Simulation summary

formula; system; theory; remark; result
rutile-type TiO2 with 1 Y and 1 Ta substituted on the Ti sublattice per 16-formula-unit cell; lowest-energy arrangement identified, zero stress, space group Cm (No. 8); DD-PBE0 on r2SCAN+rVV10 geometries; "not checked against measurements; the rutile cell can't hold a distortion that may lower it"; computed band gap 3.06 eV
layered hexagonal (held flat) Al0.67Sc0.33N with B on 16.7% of the cation sites; clamped to the wurtzite phase's (0001) plane at 0% biaxial strain, one quasi-random Al24Sc16B8N48 cell; HSE06 on r2SCAN+rVV10 geometries; this method missed its lab check; computed band gap (counting any defect levels) 2.55 eV
aluminum–germanium co-doped tetragonal Hf0.5Zr0.5O2 (P42/nmc), on 6.25% and 3.12% of cation sites respectively, with 1.56% of O sites vacant as compensation; cell and ions relaxed to zero stress, single Zr15Hf14Al2GeO63 SQS cell; DFT-PBEsol; "not checked against measurements; the tetragonal cell is distorted, and is tetragonal only on average"; computed band gap (counting any defect levels) 3.88 eV
O-deficient, Ca-doped monoclinic Hf0.5Zr0.5O2 (P21/c), 6.25% of cation sites holding Ca and 3.12% of O sites empty for charge neutrality; polar-phase (001) in-plane lattice, ε∥ = +2%, this phase in its lowest-energy epitaxial orientation, single quasirandom Hf15Zr15Ca2O62 supercell; HSE06 on r2SCAN+rVV10 geometries; not checked against measurements; computed band gap (counting any defect levels) 5.31 eV
antipolar orthorhombic (Pbca) Hf0.5Zr0.5O2 with Sc on 6.25% of the cation sites and compensating vacancies on 1.56% of the O sites; clamped to the polar phase's (001) plane at -1% biaxial strain, in its own lowest orientation, one quasi-random Hf15Zr15Sc2O63 cell; HSE06 on r2SCAN+rVV10 geometries; not checked against measurements; computed band gap (counting any defect levels) 5.12 eV
zirconium-doped wurtzite AlN (6.25% of the cation sites) with 2.08% compensating cation vacancies; (0001) film, in-plane biaxial strain 0%, a single quasi-random Al44Zr3N48 configuration; DFT (LDA); the same calculation in HSE06 missed its lab check; computed band gap (counting any defect levels) 2.41 eV
cubic zinc-blende AlN with 4.17% of the cations substituted by Dy; cell and ions relaxed to zero stress, single Al46Dy2N48 SQS cell; HSE06 on r2SCAN+rVV10 geometries; "this method missed its lab check; 4f levels left out"; computed band gap (counting any defect levels) 4.35 eV
polar orthorhombic (space group No. 29) Hf0.5Zr0.5O2 co-substituted with Y (3.12% of cation sites) and Sc (3.12% of cation sites) plus compensating O-site vacancies (1.56% of O sites); zero external stress, single Hf15Zr15YScO63 SQS cell, lowest-lying free (unconstrained) switching path found, 32-f.u. cell; HSE06 on r2SCAN+rVV10 geometries; -; computed band gap (at the transition state) 5.35 eV
tetragonal (P42/nmc) Hf0.5Zr0.5O2 with Sm on 6.25% of the cation sites and compensating vacancies on 1.56% of the O sites; stress-free, one quasi-random Hf15Zr15Sm2O63 cell; HSE06 on r2SCAN+rVV10 geometries; "not checked against measurements; the tetragonal cell is distorted, and is tetragonal only on average; 4f levels left out"; computed band gap (counting any defect levels) 5.68 eV
cubic zinc-blende GaN with 8.33% of the cations substituted by In; cell and ions relaxed to zero stress, single Ga44In4N48 SQS cell; DFT-r2SCAN; the same calculation in HSE06 missed its lab check; computed band gap (counting any defect levels) 1.86 eV
Pca2₁ ZrO2 with 12.5% Bi on cation sites, compensated by vacancies on 3.12% of O sites; cell and ions relaxed to zero stress, single Zr28Bi4O62 SQS cell; HSE06 on r2SCAN+rVV10 geometries; not checked against measurements; computed band gap (counting any defect levels) 3.59 eV
(010)-oriented 180° domain boundary in polar orthorhombic Hf0.5Zr0.5O2, space group Pca2_1; with the tetragonal pattern kept and the polar layers shifted by half a cell, cations ordered in planes that alternate along c, at +2% biaxial strain across the polar axis; r2SCAN+rVV10; not checked against measurements; "computed band gap (of a single domain, on the supercell's k-mesh) 4.49 eV; computed band gap (with the walls, on the supercell's k-mesh) 4.48 eV; valence band edge relative to a single domain's 0.02 eV; conduction band edge relative to a single domain's 0.01 eV"